Calculated properties

the aqueous cleavage of the Si-H bond of SiH(NH2)2-H (a cluster model of hydrogen-rich nitride or polysilazane) by F⁻ (associative attack at 1 molar etchant, with 3 more water molecules included explicitly) was studied in DLPNO-CCSD(T)/CBS//B3LYP-D4 plus ωB97M-V/SMD solvation (remark: this method missed its lab check), where its G_rel of intermediate 3 (bond cleaved, new substituent on the central atom, 25 °C, zero at isolated reactants) equals 37.7 kJ mol⁻¹, its ΔG‡ of TS4 measured from the separated reactants at 25 °C (Si–N scission and H transfer) equals 47.3 kJ mol⁻¹ and its G(product complex) − G(separated reactants) at 25 °C equals -46.7 kJ mol⁻¹. the attack of the HO2⁻ anion on the Si-N bond of the silicon nitride model cluster Si(NH2)(OH)2-N(SiH3)2 in aqueous solution, cleaving it with the O-O bond of the anion preserved (associative attack at 1 molar etchant, with 3 more water molecules included explicitly) was studied in PBE0-D3(BJ)/SMD//B3LYP-D4 (remark: this method missed its lab check), where its ΔG(INT3, adduct) vs. separated reactants at 25 °C equals 7.7 kJ mol⁻¹, its ΔG(separated reactants → adduct Int4) at 25 °C equals 47.2 kJ mol⁻¹, its Gibbs energy at 25 °C of the fifth transition state, in which the silicon–nitrogen bond breaks, measured from the separate reactants equals 49.5 kJ mol⁻¹ and its G(product complex) − G(separated reactants) at 25 °C equals -24.9 kJ mol⁻¹. Within ωB97M-V/C-PCM//B3LYP-D4, the reaction of Hf(OH)3-NH2 (a model cluster for the oxidized hafnium nitride surface) with H2O2 in water that breaks the Hf–N bond without O–O cleavage (extra explicit waters: 3, etchant: 1 M, path: new group binds to the metal first) (remark: this method missed its lab check; includes the metal's uptake of water; the metal may hold too few waters) is found to have a Gibbs free energy of the third intermediate (bond intact, new non-water ligand on the metal) relative to the separated reactants at 25 °C of -143.8 kJ mol⁻¹, a fourth transition-state free energy with respect to infinitely separated reactants (hafnium–nitrogen bond cleavage, 25 °C) of -90.8 kJ mol⁻¹ and a G(product complex) − G(separated reactants) at 25 °C of -130.4 kJ mol⁻¹. Within ωB97M-V/C-PCM//B3LYP-D4, the aqueous ScF2(H2O)-OSc(OH)2(H2O) + HF2⁻ reaction (Sc–O cleavage, Sc2O3 cluster model) (extra explicit waters: 3, etchant: 1 M, path: new group binds to the metal first) (remark: this method missed its lab check; includes the metal's uptake of water; the metal may hold too few waters; forms with a further bridge, which can be much lower, were left out) is found to have a Gibbs free energy of the third intermediate (bond intact, new non-water ligand on the metal) relative to the separated reactants at 25 °C of -152.3 kJ mol⁻¹, a fourth transition-state free energy with respect to infinitely separated reactants (scandium–oxygen bond cleavage, 25 °C) of -136.4 kJ mol⁻¹ and a G(product complex) − G(separated reactants) at 25 °C of -174.5 kJ mol⁻¹.